Crystal  Space group  Theory  Heat of formation [eV atom⁻¹]
LuZr3N4  Pm-3m  DFT-LDA  -2.2